Computed values

HSE06 on r²SCAN geometries predicts that a Ga atom (bonded to 4 O; 3.63 Å from the defect) at an O vacancy holding one H (charge -1; as H on metal; the missing O was bonded to 1 In and 2 Ga; nearest metals Ga at 1.5 Å, Zn at 1.6 Å, Zn at 2.3 Å, Ga at 2.5 Å and Ga at 3.0 Å) in InGaZnO4 in the amorphous state (remark: such values missed their lab check; a learned potential made the glass; metals trap two of the electrons, and in HSE06 such forms are almost never as stable as charge +1) has a quadrupole interaction constant C_Q of the ⁷¹Ga nucleus of 16.9 MHz.
r2SCAN meta-GGA gives a Ga atom (bonded to 4 O at 1.80 to 1.89 Å) in amorphous In-Ga-Zn-O (In:Ga:Zn = 2:1:1) (pristine structure from quench run 4) (remark: such values missed their lab check; a learned potential made the glass) a quadrupole interaction constant C_Q of the ⁷¹Ga nucleus of -19.1 MHz and an EFG asymmetry parameter η of 0.64.
r2SCAN meta-GGA predicts that a Ga atom (bonded to 6 O; to 4 O without the defect; 2.39 Å from the defect) at interstitial H (charge +1; as a hydroxyl; nearest metals Ga at 2.3 Å, Ga at 2.4 Å, Ga at 2.5 Å, Ga at 2.5 Å and Ga at 3.1 Å) in amorphous gallium zinc oxide with an atomic Ga:Zn ratio of 5:1 (remark: such values missed their lab check; a learned potential made the glass) has a quadrupole interaction constant C_Q of the ⁷¹Ga nucleus of 17.8 MHz and an EFG asymmetry parameter η of 0.26.
r²SCAN with semicore states gives a Ga atom (bonded to 4 O at 1.82 to 1.95 Å) in amorphous indium gallium oxide with an atomic In:Ga ratio of 2:1 (pristine structure from quench run 2) (remark: such values missed their lab check; a learned potential made the glass) a quadrupole interaction constant C_Q of the ⁷¹Ga nucleus of 27.0 MHz.
r²SCAN with semicore states predicts that a Ga atom (bonded to 5 O at 1.88 to 1.98 Å) in amorphous Ga2O3 (defect-free, quenched sample 1) (remark: such values missed their lab check; a learned potential made the glass; the sign means little, as η is near 1) has a quadrupole interaction constant C_Q of the ⁷¹Ga nucleus of 19.6 MHz.
r2SCAN meta-GGA predicts that a Ga atom (bonded to 4 O; 3.98 Å from the defect) at an O vacancy (charge 0; the missing O was bonded to 4 Ga; nearest metals Ga at 1.8 Å, Ga at 2.1 Å, Ga at 2.3 Å, Ga at 2.3 Å and Ga at 3.2 Å) in amorphous indium gallium oxide with an atomic In:Ga ratio of 1:2 (remark: such values missed their lab check; a learned potential made the glass) has a quadrupole interaction constant C_Q of the ⁷¹Ga nucleus of -12.2 MHz and an EFG asymmetry parameter η of 0.73.
r2SCAN meta-GGA gives a Ga atom (neighbours O at 1.93, 1.97, 1.98, 2.02 and 2.34 Å; H at 1.62 Å; nearest metal Ga at 2.83 Å; 1.62 Å from the defect) at interstitial H (charge -1; as H on metal; nearest metals Ga at 1.6 Å, Ga at 2.2 Å, Ga at 3.2 Å, Ga at 3.3 Å and In at 3.4 Å) in amorphous In-Ga-Zn-O (In:Ga:Zn = 1:4:1) (remark: such values missed their lab check; a learned potential made the glass; usually not the lowest form at this charge; includes a lasting rearrangement of the glass; the sign means little, as η is near 1) a quadrupole interaction constant C_Q of the ⁷¹Ga nucleus of 23.5 MHz and an EFG asymmetry parameter η of 0.94.
r2SCAN meta-GGA gives a Ga atom (bonded to 4 O; 2.82 Å from the defect) at interstitial H (charge -1; as a hydroxyl; nearest metals Zn at 2.4 Å, Zn at 2.4 Å, Ga at 2.5 Å, Zn at 2.6 Å and Ga at 2.8 Å) in amorphous In-Ga-Zn oxide (In:Ga:Zn = 4:2:3) (remark: such values missed their lab check; a learned potential made the glass; it may ionize in a larger cell; metals trap two of the electrons, and in HSE06 such forms are almost never as stable as charge +1) a quadrupole interaction constant C_Q of the ⁷¹Ga nucleus of -17.7 MHz and an EFG asymmetry parameter η of 0.53.
HSE06 on r²SCAN geometries predicts that a Ga atom (bonded to 4 O; 2.75 Å from the defect) at interstitial H (charge -1; as a hydroxyl; nearest metals Ga at 2.4 Å, Ga at 2.5 Å, Ga at 2.5 Å, Ga at 2.7 Å and In at 3.3 Å) in amorphous In-Ga-Zn oxide (In:Ga:Zn = 1:3:2) (remark: such values missed their lab check; a learned potential made the glass; it may ionize in a larger cell; metals trap two of the electrons, and in HSE06 such forms are almost never as stable as charge +1) has a quadrupole interaction constant C_Q of the ⁷¹Ga nucleus of 17.3 MHz.
LAK on r²SCAN geometries gives a Ga atom (bonded to 5 O; 2.85 Å from the defect) at an O vacancy holding one H (charge -1; as H on metal; the missing O was bonded to 1 In and 2 Ga; nearest metals Ga at 1.8 Å, Ga at 1.8 Å, In at 2.1 Å, Ga at 3.6 Å and Ga at 3.6 Å) in amorphous In-Ga-Zn-O (In:Ga:Zn = 2:3:1) (remark: such values missed their lab check; a learned potential made the glass; it may ionize in a larger cell; metals trap two of the electrons, and in HSE06 such forms are almost never as stable as charge +1) a quadrupole interaction constant C_Q of the ⁷¹Ga nucleus of 8.8 MHz.
HSE06 on r²SCAN geometries gives a Ga atom (bonded to 4 O at 1.81 to 1.89 Å) (the lower in coupling of 2 such) in amorphous In-Ga oxide (In:Ga = 3:1) (defect-free, quenched sample 1) (remark: such values missed their lab check; a learned potential made the glass) a quadrupole interaction constant C_Q of the ⁷¹Ga nucleus of -20.8 MHz.
r²SCAN with semicore states gives a Ga atom (bonded to 5 O at 1.85 to 2.07 Å) (the higher in coupling of 2 such) in amorphous indium gallium oxide with an atomic In:Ga ratio of 1:5 (pristine structure from quench run 1) (remark: such values missed their lab check; a learned potential made the glass) a quadrupole interaction constant C_Q of the ⁷¹Ga nucleus of -23.4 MHz.
r2SCAN meta-GGA gives a Ga atom (bonded to 4 O; 3.81 Å from the defect) at an O vacancy holding one H (charge +1; as H on metal; the missing O was bonded to 2 In and 1 Ga; nearest metals In at 1.8 Å, In at 2.0 Å, Ga at 2.8 Å, In at 3.6 Å and Ga at 3.7 Å) in amorphous indium gallium oxide with an atomic In:Ga ratio of 1:1 (remark: such values missed their lab check; a learned potential made the glass; includes a lasting rearrangement of the glass) a quadrupole interaction constant C_Q of the ⁷¹Ga nucleus of -10.8 MHz and an EFG asymmetry parameter η of 0.54.
HSE06 on r²SCAN geometries gives a Ga atom (bonded to 4 O; 2.76 Å from the defect) at interstitial H (charge -1; as a hydroxyl; nearest metals Ga at 2.3 Å, Ga at 2.8 Å, In at 2.9 Å, Zn at 2.9 Å and In at 3.3 Å) in amorphous In-Ga-Zn-O (In:Ga:Zn = 2:2:1) (remark: such values missed their lab check; a learned potential made the glass; metals trap two of the electrons, and in HSE06 such forms are almost never as stable as charge +1; includes a lasting rearrangement of the glass) a quadrupole interaction constant C_Q of the ⁷¹Ga nucleus of -15.5 MHz.
LAK on r²SCAN geometries predicts that a Ga atom (bonded to 4 O; 3.76 Å from the defect) at an O vacancy holding two H (charge 0; as two H on metals; the missing O was bonded to 3 In; nearest metals In at 2.1 Å, In at 2.1 Å, In at 2.1 Å, Ga at 3.2 Å and Zn at 3.7 Å) in amorphous In-Ga-Zn-O (In:Ga:Zn = 1:2:1) (remark: such values missed their lab check; a learned potential made the glass; the sign means little, as η is near 1) has a quadrupole interaction constant C_Q of the ⁷¹Ga nucleus of 14.1 MHz.
r²SCAN with semicore states gives a Ga atom (bonded to 4 O at 1.78 to 2.12 Å) in amorphous In-Ga-Zn-O (In:Ga:Zn = 3:1:1) (pristine structure from quench run 4) (remark: such values missed their lab check; a learned potential made the glass) a quadrupole interaction constant C_Q of the ⁷¹Ga nucleus of 40.0 MHz.
r2SCAN meta-GGA gives a Ga atom (bonded to 4 O at 1.80 to 1.91 Å) in amorphous In-Ga-Zn-O (In:Ga:Zn = 1:3:6) (pristine structure from quench run 1) (remark: such values missed their lab check; a learned potential made the glass) a quadrupole interaction constant C_Q of the ⁷¹Ga nucleus of 16.3 MHz and an EFG asymmetry parameter η of 0.72.
HSE06 on r²SCAN geometries predicts that a Ga atom (with a share of the trapped electrons; neighbours O at 1.90, 1.91 and 1.92 Å; nearest metal Ga at 2.57 Å; 1.36 Å from the defect) at an O vacancy (charge 0; the missing O was bonded to 2 Ga and 1 Zn; nearest metals Ga at 1.4 Å, Ga at 1.7 Å, Zn at 2.0 Å, Zn at 3.0 Å and In at 3.2 Å) in amorphous In-Ga-Zn oxide (In:Ga:Zn = 2:1:2) (remark: such values missed their lab check; a learned potential made the glass) has a quadrupole interaction constant C_Q of the ⁷¹Ga nucleus of 16.4 MHz and an EFG asymmetry parameter η of 0.64.
HSE06 on r²SCAN geometries gives a Ga atom (bonded to 4 O; 3.79 Å from the defect) at an O vacancy (charge 0; the missing O was bonded to 1 In, 1 Ga and 2 Zn; nearest metals Ga at 1.6 Å, Zn at 1.7 Å, In at 2.4 Å, Zn at 2.6 Å and Zn at 3.3 Å) in amorphous In-Ga-Zn oxide (In:Ga:Zn = 1:1:4) (remark: such values missed their lab check; a learned potential made the glass) a quadrupole interaction constant C_Q of the ⁷¹Ga nucleus of 11.5 MHz.